Computed values

Within MACE-MPA-0 (machine-learned potential), LaPdIn3 in I4mm (remark: without LO-TO splitting) is found to have a highest optical phonon frequency at Γ of 186 cm^-1.
Within r2SCAN meta-GGA, Cd4SnTe5 in I4/mmm (on the lattice of Ca4SnTe5) (remark: without LO-TO splitting) is found to have a highest optical phonon frequency at Γ of 96 cm^-1.
Within DFT (PBEsol), Ca$_{2}$Co$_{2}$BSi in Immm (-2% (100) biaxial strain) (remark: without LO-TO splitting) is found to have a highest optical phonon frequency at Γ of 869 cm^-1.
Ba$_{2}$LaNbO$_{6}$ in R$\bar{3}$ (-1.6% (0001) biaxial strain) was studied in DFT (PBEsol) (remark: without LO-TO splitting), where its highest optical phonon frequency at Γ equals 773 cm^-1.
Within DFT (PBEsol), Al4PAs2Sb in P-42m (remark: without LO-TO splitting) is found to have a highest optical phonon frequency at Γ of 388 cm^-1.
ScInY$_{2}$N$_{4}$ in C2/m was studied in HISS (remark: without LO-TO splitting), where its highest optical phonon frequency at Γ equals 622 cm^-1.
Co$_{3}$Si in P6$_{3}$/mmc (uniaxial strain ∥ [0001]: +1.2%) was studied in GFN1-xTB (tight binding) (remark: without LO-TO splitting), where its highest optical phonon frequency at Γ equals 383 cm^-1.
Within DFT (PBEsol), SrZrF$_{6}$ (strontium hexafluorozirconate) in Fm$\bar{3}$m (remark: without LO-TO splitting) is found to have a highest optical phonon frequency at Γ of 611 cm^-1.
Within r2SCAN meta-GGA, K2TlAsCl6 in R3 (+0.8% biaxial strain in the (11-20) plane) (remark: without LO-TO splitting) is found to have a highest optical phonon frequency at Γ of 256 cm^-1.
Within DFT (PBEsol), Cs$_{2}$SeI$_{4}$ in I4/mmm (remark: without LO-TO splitting) is found to have a highest optical phonon frequency at Γ of 152 cm^-1.
Within r2SCAN meta-GGA, Ra$_{2}$ZrSnO$_{6}$ in Fm$\bar{3}$m (remark: without LO-TO splitting) is found to have a highest optical phonon frequency at Γ of 734 cm^-1.
HgPb$_{3}$S$_{2}$Se$_{2}$ in Pmm2 was studied in PET-OMAD-S (machine-learned potential) (remark: without LO-TO splitting), where its highest optical phonon frequency at Γ equals 190 cm^-1.
epsilon-triiron nitride was studied in DFT (PBEsol) (remark: without LO-TO splitting), where its highest optical phonon frequency at Γ equals 603 cm^-1.
Within DFT (PBEsol), AlB$_{2}$P$_{3}$ in P3m1 (remark: without LO-TO splitting) is found to have a highest optical phonon frequency at Γ of 747 cm^-1.
Cs3K2AgSb2 in R-3m (-1.5% biaxial strain in the (0001) plane) was studied in r2SCAN meta-GGA (remark: without LO-TO splitting), where its highest optical phonon frequency at Γ equals 176 cm^-1.
Rb$_{3}$AuSeS in R3c (at the lattice parameters of K$_{3}$AuSeS) was studied in DFT (PBEsol) (remark: without LO-TO splitting), where its highest optical phonon frequency at Γ equals 358 cm^-1.